Simulation summary

Ti3Cr2C2N3 in R3m, no. 160 / DFT (r2SCAN) / theoretical band gap 0.00 eV
CuGe2P3 in Cc, no. 9 / DFT (r2SCAN) / formation energy -0.14 eV per atom
ordered BeAg2Si0.5Ge0.5S4 in Amm2, no. 38 / MS1 / volume 19.5 Å³ per atom
TaCrW2C3 in R3m, no. 160, at p = 3 GPa / PET-MAD-S 1.6 (machine-learned potential) / volume 10.8 Å³ per atom
ScIn2Se4 in R-3m / r2SCAN+D3(BJ) / density of states within about 0.2 eV of the Fermi level 0.505 states/eV per atom
VMnCo4Ga2 in R-3m, no. 166, R-3m configuration, 100% heteroatomic pairs / DFT (r2SCAN) / volume 11.6 Å³ per atom
high-pressure clinoenstatite (magnesium metasilicate) in C2/c, no. 15, [001], [010] shear strain component = +3.6% / DFT (PBEsol) / electron effective mass 0.41 electron masses
Ge3PO4F3 in P1, no. 1 / DFT (PBEsol) / theoretical band gap 4.15 eV
MnPt2Ni3 in Pmmm, at 8 GPa / DFT (r2SCAN) / theoretical band gap 0.00 eV
HfAg in P4/nmm, no. 129 / DFT (LDA) / volume 18.1 Å³ per atom
krypton (Kr) in Im-3m, no. 229, at p = 3 GPa / HISS / theoretical band gap 9.54 eV; vs measured: Kr (solid, Fm-3m) at ambient pressure: band gap 11.6 eV (single crystal)
Ni3PtCu3 in R3m, no. 160 / SevenNet-l3i5 (machine-learned potential) / lowest optical phonon at the zone centre (negative if imaginary) 42.88 cm⁻¹
AuRh7 in Fm-3m, no. 225 / SCAN / theoretical band gap 0.00 eV
Cu4Cd3GeBi4 in P-43m, no. 215 / vdW-DF3-opt1 / volume 22.0 Å³ per atom
ordered Zn0.125Cd0.875Se0.125Te0.875 in Pmm2, no. 25 / hybrid DFT (HSE06) / theoretical band gap 1.36 eV
Mg3Y2Co2 in C2/m, +4.5% biaxial strain in the (010) plane, other dimensions held / DFT (PBEsol) / density of states within about 0.2 eV of the Fermi level 0.822 states/eV per atom / energy relative to the unstrained cell 26.72 meV/atom / mean in-plane stress, positive in tension 4.277 GPa